First-principles data

Crystal & Symmetry & Case & Theory & Remark & Result \\
\hline
PbZrO3 & Pbam, orthorhombic & Re at the Pb position, on the 4h site with 8 O neighbours at a mean 2.73 Å, in the growth that favours it most, with chemical potentials relative to the elements of 0 eV for Re and -0.02 eV for Pb & r2SCAN with HSE06 band edges & not checked against measurements & E_form at the VBM (q = +4) -5.18 eV; E_form at the VBM (q = +3) -3.52 eV; E_form at the VBM (q = +2) -1.56 eV; E_form at the VBM (q = +1) 1.34 eV; E_form at the VBM (q = 0) 3.40 eV; E_form at the VBM (q = -1) 6.37 eV \\
Zn4SeS3 & P-43m, cubic & Ga at the Zn position, an ordered alloy, in the growth that favours it most, with chemical potentials relative to the elements of -0.45 eV for Ga and -0.77 eV for Zn & r2SCAN with HSE06 band edges & not checked against measurements & E_form at the VBM (q = +1) -1.41 eV; E_form at the VBM (q = -1) 4.18 eV; midgap formation energy 0.11 eV \\
cubic SrTiO3 & Pm-3m & Co on Ti's site, with the pure elements as reservoirs & HSE06 hybrid DFT & a hybrid suits this metal reservoir poorly; not checked against measurements & E_form at the VBM (q = +3) 5.83 eV \\
GaAl3P4 & P-43m, cubic & Ru in an interstitial position, an ordered alloy, in the growth that favours it most, with chemical potentials relative to the elements of -0.7 eV for Ru & r2SCAN with HSE06 band edges & a lower state may be missing; not checked against measurements & E_form at the VBM (q = +2) 1.06 eV; E_form at the VBM (q = +1) 1.87 eV; E_form at the VBM (q = 0) 3.18 eV; E_form at the VBM (q = -1) 5.30 eV; E_form at the VBM (q = -2) 7.29 eV; midgap formation energy 3.03 eV \\
wurtzite BeO & P63mc & Pb on Be's site, with the pure elements as reservoirs & HSE06 hybrid DFT & not checked against measurements & E_form at the VBM (q = -2) 26.46 eV \\
B20 RuSi & - & Au in an interstitial position, in the growth that favours it most, with chemical potentials relative to the elements of 0 eV for Au & r2SCAN with HSE06 band edges & an unsure finite-size correction; a lower state may be missing; not checked against measurements & E_form at the VBM (q = +1) 6.41 eV; E_form at the VBM (q = 0) 6.78 eV; E_form at the VBM (q = -1) 7.27 eV; midgap formation energy 6.78 eV \\
luzonite Ga3AlAs4 & P-43m & Rh on Al's site, an ordered alloy, with the pure elements as reservoirs & HSE06 hybrid DFT & a lower state may be missing; a hybrid suits this metal reservoir poorly; not checked against measurements & E_form at the VBM (q = +1) 1.54 eV; E_form at the VBM (q = 0) 2.08 eV \\
Al2SbAs & P-4m2 & interstitial Ar, an ordered alloy, in the growth that favours it most, with chemical potentials relative to the elements of 0 eV for Ar & r2SCAN+rVV10 with HSE06 band edges & a lower state may be missing; not checked against measurements & E_form at the VBM (q = +2) 3.50 eV; E_form at the VBM (q = +1) 3.63 eV; E_form at the VBM (q = 0) 3.64 eV; midgap formation energy 3.64 eV \\
GaAl7N8 & Cm, monoclinic & Pd at the Al position, an ordered alloy, on the 2a site with 4 N neighbours at a mean 1.90 Å, in the growth that favours it most, with chemical potentials relative to the elements of -1.05 eV for Pd and -2.23 eV for Al & r2SCAN with HSE06 band edges & not checked against measurements & E_form at the VBM (q = +2) 4.45 eV; E_form at the VBM (q = +1) 4.88 eV; E_form at the VBM (q = 0) 6.18 eV; E_form at the VBM (q = -1) 8.87 eV; E_form at the VBM (q = -2) 12.53 eV; midgap formation energy 6.18 eV \\
Al7BN8 & Cm, monoclinic & Ru in an interstitial position, an ordered alloy, in the growth that favours it most, with chemical potentials relative to the elements of 0 eV for Ru & r2SCAN with HSE06 band edges & a lower state may be missing; an unsure finite-size correction; not checked against measurements & E_form at the VBM (q = +4) -0.68 eV; E_form at the VBM (q = +3) -0.60 eV \\
WO3 & P2_1/c, monoclinic & Se at the O position, on the 4e site with 2 W neighbours at a mean 1.97 Å, in the growth that favours it most, with chemical potentials relative to the elements of 0 eV for Se and -2.3 eV for O & r2SCAN with HSE06 band edges & a lower state may be missing; an unsure finite-size correction; not checked against measurements & E_form at the VBM (q = +6) -11.71 eV \\
cubic Dy2O3 & - & Ni in an interstitial position, in the growth that favours it most, with chemical potentials relative to the elements of 0 eV for Ni & r2SCAN with HSE06 band edges & a lower state may be missing; the guest's 4f shell is frozen; not checked against measurements & E_form at the VBM (q = +3) -3.82 eV; E_form at the VBM (q = +2) -3.18 eV; E_form at the VBM (q = +1) -0.43 eV; E_form at the VBM (q = 0) 2.92 eV; midgap formation energy 2.27 eV \\